{"formula": "N5Nb4", "sg": "I4/m", "case": "O(N) (5-fold site), 1 in every 20 substituted", "xc": "MS-B86bl", "remark": "doubtful: it includes the strain energy of another functional's geometry", "ΔE_sub [eV]": -1.90}
{"formula": "HfTi6SiC4", "sg": "P-6m2", "case": "Zr substituting for Ti (site 2 of 3), 1 in 24", "xc": "r2SCAN+SOC", "remark": "doubtful: it includes the strain energy of another functional's geometry", "ΔE_sub [eV]": 0.26}
{"formula": "CdAs2 (cadmium diarsenide)", "sg": "I4_122", "case": "Sb(As), 1 in every 16 substituted", "xc": "MACE-MPA-0 (machine-learned potential)", "ΔE_sub [eV]": 0.20}
{"formula": "SnTi3", "sg": "Pm-3m", "case": "As(Sn), 1 in every 8 substituted", "xc": "HSE06", "ΔE_sub [eV]": -0.77}
{"formula": "ZrTiPd2Cu2In2", "sg": "P-4m2", "case": "Hf substituting for Zr, 1 in 4", "xc": "PBEsol", "ΔE_sub [eV]": 0.17}
{"formula": "Hf4Pd3Rh", "sg": "Pm", "case": "Ni(Pd) (site 2 of 3), 1 in every 12 substituted", "xc": "r2SCAN", "ΔE_sub [eV]": 0.52}
{"formula": "Pd7Pt5", "sg": "Cm", "case": "Ni(Pd) (site 4 of 7), 1 in every 21 substituted", "xc": "r2SCAN", "ΔE_sub [eV]": -0.28}
{"formula": "AlFeGe", "sg": "P4_2/mmc", "case": "Cu(Fe), 1 in every 8 substituted", "xc": "MACE-MPA-0 (machine-learned potential)", "remark": "doubtful", "ΔE_sub [eV]": 0.52}
{"formula": "ordered Cd0.6Hg0.4Te", "sg": "Cm", "case": "As(Te) (site 2 of 5), 1 in every 15 substituted", "xc": "PET-OMat-S (machine-learned potential)", "ΔE_sub [eV]": 1.05}
{"formula": "C3HfTa3", "sg": "R3m", "case": "W(Ta) (site 3 of 3), 1 in every 12 substituted", "xc": "r2SCAN+SOC", "remark": "doubtful: it includes the strain energy of another functional's geometry", "ΔE_sub [eV]": 0.73}
{"formula": "OSe3Te", "sg": "P1", "case": "I(Se) (site 4 of 6), 1 in every 18 substituted", "xc": "r2SCAN+rVV10", "ΔE_sub [eV]": 0.20}
{"formula": "CoHfNi4", "sg": "F-43m", "case": "Au(Ni), 1 in every 16 substituted", "xc": "r2SCAN", "ΔE_sub [eV]": 0.61}
{"formula": "As2LaMgNi2", "sg": "C2/m", "case": "In(Mg), 1 in every 4 substituted", "xc": "optPBE-vdW", "remark": "doubtful: it includes the strain energy of another functional's geometry", "ΔE_sub [eV]": 1.49}
{"formula": "monoclinic indium digermanate", "case": "Y(In), 1 in every 6 substituted", "xc": "PBEsol", "ΔE_sub [eV]": -5.53}
{"formula": "CdMgS4Zn2", "sg": "I-42m", "case": "Hg(Zn), 1 in every 8 substituted", "xc": "PBEsol", "ΔE_sub [eV]": 1.28}
{"formula": "GeO5SnSr", "sg": "C2/c", "case": "Si(Sn), 1 in every 4 substituted", "xc": "PET-OMat-S (machine-learned potential)", "ΔE_sub [eV]": -2.09}
{"formula": "In (indium metal)", "sg": "P6_3/m", "case": "Pb(In) (8-fold site), 1 in every 24 substituted", "xc": "r2SCAN", "remark": "doubtful: the cells may differ in a second way, such as a distortion that only some of them made, so their differences needn't come from the stated change", "ΔE_sub [eV]": -0.12}
{"formula": "AlGa3In4Sb8", "sg": "Cm", "case": "Cd(Ga) (site 2 of 3), 1 in every 6 substituted", "xc": "BEEF-vdW", "ΔE_sub [eV]": 0.46}
{"formula": "Br6CaCsIn", "sg": "P312", "case": "K(Cs), 1 in every 6 substituted", "xc": "optB88-vdW", "remark": "doubtful: it includes the strain energy of another functional's geometry", "ΔE_sub [eV]": 0.26}
{"formula": "ferroelectric lithium metaniobate", "case": "Bi(Nb), 1 in every 8 substituted", "xc": "PBEsol", "ΔE_sub [eV]": 6.97}
{"formula": "Au3Sb2", "sg": "R-3m", "case": "Pb(Sb), 1 in every 14 substituted", "xc": "OFR2", "remark": "doubtful: it includes the strain energy of another functional's geometry", "ΔE_sub [eV]": -0.06}
{"formula": "ordered In0.75Ga0.25S", "sg": "P2/m", "case": "Se(S) (site 1 of 4), 1 in every 16 substituted", "xc": "HSE06", "remark": "doubtful: it includes the strain energy of another functional's geometry", "ΔE_sub [eV]": 0.07}
{"formula": "Co2HfSi2", "sg": "I4/mmm", "case": "Ti substituting for Hf, 1 in 5", "xc": "HSE06", "ΔE_sub [eV]": 0.83}
{"formula": "Ga2S2Te", "sg": "I41md", "case": "Co substituting for Ga, 1 in 16", "xc": "r2SCAN", "ΔE_sub [eV]": 1.86}